First-principles data

According to r2SCAN + T-matrix and Boltzmann transport, Co on Al's site in wurtzite AlN in P63mc (neutral, 4 unpaired electrons, 1e20 defects/cm³, 300 K, relaxation-time approximation) (remark: this method missed its lab check; leaves out scattering by the defect's spin or reorientation) has a phonon frequency at 50% cumulative lattice thermal conductivity of 3.3 THz and a phonon mean free path Λ corresponding to a normalized cumulative thermal conductivity of 50% of 480 nm.
At the HSE06 (partly with r2SCAN force constants) + T-matrix and Boltzmann transport level, Ba replacing C (Ba_C) in 3C-silicon carbide in F-43m, #216 (+4 charge state, 1 × 10²⁰ defects per cm³, at 300 K within the relaxation time approximation, excluding scattering by free carriers) (remark: the same calculation in r2SCAN missed its lab check on dopants that give free carriers; the defect's scattering is probably a little low; from a small supercell, whose images affect the defect strongly) shows a phonon frequency at 50% cumulative lattice thermal conductivity of 4.7 THz and a phonon mean free path Λ corresponding to a normalized cumulative thermal conductivity of 50% of 230 nm.
At the r2SCAN + T-matrix and Boltzmann transport level, substitutional As (As_Ge) in diamond-cubic germanium in Fd-3m, #227 (+1 charge state, 1 × 10²⁰ defects per cm³, at 300 K within the relaxation time approximation, excluding scattering by free carriers) (remark: this method missed its lab check on dopants that give free carriers) shows a phonon frequency at 50% cumulative lattice thermal conductivity of 1.6 THz and a phonon mean free path Λ corresponding to a normalized cumulative thermal conductivity of 50% of 350 nm.
According to r2SCAN + T-matrix and Boltzmann transport, P replacing O (P_O) in alpha-alumina in R-3c, #167 (-1 charge state, 1 × 10²⁰ defects per cm³, at 300 K within the relaxation time approximation, excluding scattering by free carriers) (remark: this method missed its lab check on dopants that give free carriers; the defect's scattering is probably a little low) has a phonon frequency at 50% cumulative lattice thermal conductivity of 3.9 THz and a phonon mean free path Λ corresponding to a normalized cumulative thermal conductivity of 50% of 63 nm.
At the PBEsol (partly with r2SCAN force constants) + T-matrix and Boltzmann transport level, Fe replacing B (Fe_B) in boron nitride (BN) in F-43m, #216 (defect conc. 1E20/cm³, zero charge, 5 unpaired e⁻, temp. 300 K, relaxation-time approx.) (remark: the same calculation in r2SCAN missed its lab check; leaves out scattering by the defect's spin or reorientation) shows a phonon frequency at 50% cumulative lattice thermal conductivity of 10 THz and a phonon mean free path Λ corresponding to a normalized cumulative thermal conductivity of 50% of 94 nm.
According to r2SCAN + T-matrix and Boltzmann transport, C on P's site in zinc-blende BP in F-43m (charge -1, no free-carrier scattering, 1e20 defects/cm³, 300 K, relaxation-time approximation) (remark: this method missed its lab check on dopants that give free carriers) has a phonon frequency at 50% cumulative lattice thermal conductivity of 4.8 THz and a phonon mean free path Λ corresponding to a normalized cumulative thermal conductivity of 50% of 720 nm.
According to PBEsol (partly with r2SCAN force constants) + T-matrix and Boltzmann transport, O on C's site in C in Fd-3m (charge -1, 1 unpaired electron, no free-carrier scattering, 1e20 defects/cm³, 300 K, relaxation-time approximation) (remark: the same calculation in r2SCAN missed its lab check on dopants that give free carriers; leaves out scattering by the defect's spin or reorientation; rough, as its spin state depends on the k-points) has a phonon frequency at 50% cumulative lattice thermal conductivity of 5.3 THz and a phonon mean free path Λ corresponding to a normalized cumulative thermal conductivity of 50% of 1900 nm.
At the r2SCAN + T-matrix and Boltzmann transport level, I replacing As (I_As) in ZB gallium arsenide (+2 charge state, 1 × 10²⁰ defects per cm³, at 300 K within the relaxation time approximation, excluding scattering by free carriers) (remark: this method missed its lab check on dopants that give free carriers; the defect's scattering is probably a little low) shows a phonon frequency at 50% cumulative lattice thermal conductivity of 1.3 THz and a phonon mean free path Λ corresponding to a normalized cumulative thermal conductivity of 50% of 220 nm.